AlLuLi₂O₄ [I4̄2m]; GGA-PBEsol; electron band mass 0.41 m₀
Sr₆SiGeO₂ [Imm2]; GGA-PBEsol; bulk elastic modulus 50 GPa
NiPtS₄ [P2/m]; vdW-DF-cx (remark: doubtful: it relaxed to a cell whose proportions differ from the given one's by over 8%); average volume per atom 16 A^3/atom
BaHfP2O8 [P-3m1]; SOGGA11 (remark: without LO-TO splitting); highest-frequency Γ mode without LO–TO splitting 1170 cm⁻¹
Pt₂TiSe₃Te₃ [P3m1], fixed HfPt₂Se₃Te₃ cell; BEEF-vdW; computed band-gap energy 0.0 eV
BaHBrCl [Pm], -0.5% biaxial strain in the (001) plane; r2SCAN+D4; energy difference ΔE with respect to the unstrained lattice 0.193 meV/atom; mean biaxial stress (tension positive) -0.204 GPa
Pt₂TiSc [Pmma]; SevenNet-l3i5 (machine-learned potential); G_VRH 32.26 GPa; Young's modulus (Voigt–Reuss–Hill average) 90.21 GPa; Poisson's ratio νH in the Hill approximation 0.398; polycrystalline longitudinal sound velocity 4.016 km s⁻¹; polycrystalline shear wave velocity 1.651 km s⁻¹; Debye temperature from elastic constants 216.6 K
BiAs₂PS₆ [Pm]; HSE06+D3(BJ) (remark: doubtful: it includes the strain energy of another functional's geometry); mixing energy relative to BiAs₃S₆ and BiP₃S₆ in the P21/m structure -4.381 meV/atom
Rh₄Pt₃Ir [R3̄m]; HSE; average volume per atom 14 A^3/atom
SnSiGe₂ [P3m1], under 4.5 GPa pressure; r²SCAN; ΔV/V0 -5.840 %
HgPbSTe [Pmm2], fixed CdHgSTe cell; r²SCAN (remark: without LO-TO splitting); highest-frequency Γ mode without LO–TO splitting 282 cm⁻¹
Al₂Ga₃InAs₆ [Pmm2]; TASK; computed direct band gap 1.612 eV